When an O vacancy near the interfaces of ZrO2 over SiO2 on Si(001) (second SiO2/ZrO2 interface (3), 0.8 Å into the amorphous SiO2, mixed site with 1 Si and 2 Zr bonds) is calculated with HSE06 (remark: one site in one model; one charge is only metastable; a nearby site is lower; a lower state of another sort isn't counted; this method missed its lab check; includes rebonding), the ε_vert(-1→0) − EV(Si) is 0.10 eV, the relaxation energy after the vertical transition from charge -1 to 0 is 1.26 eV and the ΔQ (0/-1) is 6.8 amu^½ Å.